| compound | case | method | remark | result |
|---|---|---|---|---|
| clean Ru(0001) surface | bis(ethylcyclopentadienyl)ruthenium adsorbed on a full inhibitor layer of 3-hexyne (bound by hexyne → C6H9* + ½ H2; 3.2 per nm²), lateral cell area: 1.57 nm² | transition-state theory on optB88-vdW//r²SCAN+rVV10 | not checked against measurements; with estimated vibrations | Arrhenius activation energy of molecular desorption (250 °C) 0.81 eV; log10 of the rate constant of molecular desorption in s⁻¹ (150 °C) 8.6; log10 of the rate constant of molecular desorption in s⁻¹ (250 °C) 10.4; log10 of the rate constant of molecular desorption in s⁻¹ (350 °C) 11.7 |
| a-Si3N4 surface bearing 4.3 NH2 groups and 4.3 NH groups per nm² | Mo(CO)6 adsorbed on a full inhibitor layer of butylamine (bound by BuNH2 → C4H11N*; 1.7 per nm²), less one molecule per cell,, lateral cell area: 1.16 nm² | transition-state theory on optB88-vdW//r²SCAN+rVV10 | not checked against measurements; one patch of a glass that a learned potential made; the slab has a lower form; with estimated vibrations | Arrhenius activation energy of molecular desorption (250 °C) 0.66 eV; log10 of the rate constant of molecular desorption in s⁻¹ (150 °C) 8.6; log10 of the rate constant of molecular desorption in s⁻¹ (250 °C) 10.1; log10 of the rate constant of molecular desorption in s⁻¹ (350 °C) 11.1 |
| amorphous SiO2 with 4.1×10¹⁴ OH/cm² | HfCl4 adsorbed on a full inhibitor layer of trimethoxy(propyl)silane (bound by Si(nPr)(OMe)3 + H* → SiC5H13O2* + CH4O; 2.8 per nm²), lateral cell area: 1.45 nm² | transition-state theory on rev-vdW-DF2//r²SCAN+rVV10 | not checked against measurements; one patch of a glass that a learned potential made; the slab has a lower form; with estimated vibrations | Arrhenius activation energy of molecular desorption (250 °C) 0.79 eV; log10 of the rate constant of molecular desorption in s⁻¹ (150 °C) 9.6; log10 of the rate constant of molecular desorption in s⁻¹ (250 °C) 11.4; log10 of the rate constant of molecular desorption in s⁻¹ (350 °C) 12.6 |
| amorphous Ta2O5 with 4.7 OH per nm² | tetrakis(dimethylamido)hafnium adsorbed on a full inhibitor layer of aniline (bound by aniline + OH* → C6H6N* + H2O; 3.9 per nm²), 1.27 nm² cell | transition-state theory on optB88-vdW//r²SCAN+rVV10 | not checked against measurements; one patch of a glass that a learned potential made; the slab has a lower form; with estimated vibrations | Arrhenius activation energy of molecular desorption (250 °C) 0.89 eV; log10 of the rate constant of molecular desorption in s⁻¹ (150 °C) 8.5; log10 of the rate constant of molecular desorption in s⁻¹ (250 °C) 10.5; log10 of the rate constant of molecular desorption in s⁻¹ (350 °C) 11.9 |
| bare Cu(111) | HfCl4 adsorbed on a full inhibitor layer of 1,2,4-triazole (bound by triazole → C2H2N3* + ½ H2; 5.4 per nm²), 1.48 nm² cell | transition-state theory on r²SCAN+rVV10 | not checked against measurements; with estimated vibrations | Arrhenius activation energy of molecular desorption (250 °C) 1.61 eV; log10 of the prefactor of molecular desorption in s⁻¹ (250 °C) 16.8; log10 of the rate constant of molecular desorption in s⁻¹ (150 °C) -2.4; log10 of the rate constant of molecular desorption in s⁻¹ (250 °C) 1.3; log10 of the rate constant of molecular desorption in s⁻¹ (350 °C) 3.8 |
| amorphous HfO2 with 6.7×10¹⁴ OH/cm² | H2O adsorbed on a full inhibitor layer of 3-hexyne (bound by hexyne + H* → C6H11*; 2.5 per nm²), lateral cell area: 1.19 nm² | transition-state theory on optB88-vdW//r²SCAN+rVV10 | r2SCAN+rVV10 missed its lab check on layers' densities and losses; one patch of a glass that a learned potential made | Arrhenius activation energy of molecular desorption (250 °C) 0.87 eV; log10 of the rate constant of molecular desorption in s⁻¹ (150 °C) 6.2; log10 of the rate constant of molecular desorption in s⁻¹ (250 °C) 8.2; log10 of the rate constant of molecular desorption in s⁻¹ (350 °C) 9.5; log10 of the rate constant of molecular desorption in s⁻¹ (450 °C) 10.5 |
| clean W(110) surface | (cyclopentadienyl)tris(dimethylamido)hafnium adsorbed on a full inhibitor layer of 2,2,6,6-tetramethyl-3,5-heptanedione (enol) (bound by Hthd → C11H19O2* + ½ H2; 1.3 per nm²), lateral cell area: 1.48 nm² | transition-state theory on r²SCAN+rVV10 | not checked against measurements; with estimated vibrations | Arrhenius activation energy of molecular desorption (250 °C) 0.67 eV; log10 of the prefactor of molecular desorption in s⁻¹ (250 °C) 19.1; log10 of the rate constant of molecular desorption in s⁻¹ (150 °C) 11.1; log10 of the rate constant of molecular desorption in s⁻¹ (250 °C) 12.7 |
| clean TiN(100) | pentakis(dimethylamido)tantalum adsorbed, lateral cell area: 1.16 nm² | transition-state theory on rev-vdW-DF2//r²SCAN+rVV10 | not checked against measurements; crowded by its periodic images | Arrhenius activation energy of molecular desorption (250 °C) 1.34 eV; log10 of the rate constant of molecular desorption in s⁻¹ (150 °C) 7.8; log10 of the rate constant of molecular desorption in s⁻¹ (250 °C) 10.8; log10 of the rate constant of molecular desorption in s⁻¹ (350 °C) 12.9 |
| disordered RuO2 layer on Ru(0001), with 3.8 OH per nm² (a model of ruthenium's native oxide) | tetrakis(dimethylamido)hafnium adsorbed, 1.57 nm² cell | transition-state theory on r²SCAN+rVV10 | not checked against measurements; a structure isn't fully relaxed; includes a change of the surface's moments; includes a rearrangement of the surface; one patch of a glass that a learned potential made | Arrhenius activation energy of molecular desorption (250 °C) 3.65 eV; log10 of the prefactor of molecular desorption in s⁻¹ (250 °C) 22.7; log10 of the rate constant of molecular desorption in s⁻¹ (150 °C) -20.9; log10 of the rate constant of molecular desorption in s⁻¹ (250 °C) -12.5; log10 of the rate constant of molecular desorption in s⁻¹ (350 °C) -6.9; log10 of the rate constant of molecular desorption in s⁻¹ (450 °C) -2.8 |
| clean Mo(110) surface | MoO2Cl2 adsorbed on a full inhibitor layer of 3-hexyne (bound by hexyne → C6H9* + ½ H2; 3.3 per nm²), less one molecule per cell,, lateral cell area: 1.54 nm² | transition-state theory on r²SCAN+rVV10 | not checked against measurements; with estimated vibrations | Arrhenius activation energy of molecular desorption (400 °C) 4.59 eV; log10 of the prefactor of molecular desorption in s⁻¹ (400 °C) 18.2; log10 of the rate constant of molecular desorption in s⁻¹ (250 °C) -26.1; log10 of the rate constant of molecular desorption in s⁻¹ (400 °C) -16.2; log10 of the rate constant of molecular desorption in s⁻¹ (550 °C) -10.0 |
| adsorbate-free amorphous Al2O3 | (dimethylamino)trimethylsilane adsorbed, lateral cell area: 1.11 nm² | transition-state theory on optB88-vdW//r²SCAN+rVV10 | not checked against measurements; one patch of a glass that a learned potential made | Arrhenius activation energy of molecular desorption (250 °C) 1.82 eV; log10 of the rate constant of molecular desorption in s⁻¹ (150 °C) -2.6; log10 of the rate constant of molecular desorption in s⁻¹ (250 °C) 1.6; log10 of the rate constant of molecular desorption in s⁻¹ (350 °C) 4.4; log10 of the rate constant of molecular desorption in s⁻¹ (450 °C) 6.4 |